Calculated properties

DFT-r2SCAN predicts that Au₂Cu₃La₃ (Cmcm) has a Cu–Cu nearest-neighbor distance of 2.44 angstrom, a nearest-neighbour bond length d(Cu–Au) of 2.63 angstrom and a nearest-neighbour bond length d(La–Cu) of 3.08 angstrom.

DFT-r2SCAN gives AlZr₃O (Cmcm) (remark: metallic, and in good metals electrons carry most of the heat) an electronic thermal conductivity from the Wiedemann–Franz law at 300 K of 19 W/mK, a ratio of bulk modulus to shear modulus of 1.81, a speed of sound (longitudinal) of 6.46 km/s, a transverse sound velocity of 3.65 km/s, a Debye-averaged speed of sound of 4.06 km/s, a θ_Debye of 467 K and a minimal lattice thermal conductivity (k_min) of 1.1 W/mK.